Computed values

According to LAK on r2SCAN geometries, AlN:C (P63mc, [C] = 3.0×10²¹ cm⁻³, 6.25% of Al sites) (periodic array of neutral dopants, undoped r2SCAN lattice, site symmetry m, no SOC) (remark: not checked against measurements) has a calculated mean energy of the majority-spin C p level in the gap (above the valence band edge) of 2.95 eV, a calculated bottom of the majority-spin C p level in the gap (above the valence band edge) of 2.79 eV, a calculated top of the majority-spin C p level in the gap (above the valence band edge) of 3.06 eV, a filling of the majority-spin C p level in the gap of 100 % and a share on C of the majority-spin C p level in the gap of 49 %.

According to LAK on r2SCAN geometries, carbon-doped cubic BN (space group F-43m), 3.12% B-site substitution, 2.7×10²¹ cm⁻³ (regular array of uncharged dopant atoms, r2SCAN-optimized cell of the undoped host, site point group 3m, spin-orbit effects omitted) (remark: not checked against measurements; the valence band edge is ill-defined) has a calculated mean energy of the majority-spin C p level in the gap (above the valence band edge) of 3.52 eV, a calculated bottom of the majority-spin C p level in the gap (above the valence band edge) of 3.27 eV, a calculated top of the majority-spin C p level in the gap (above the valence band edge) of 3.64 eV, a filling of the majority-spin C p level in the gap of 100 % and a share on C of the majority-spin C p level in the gap of 46 %.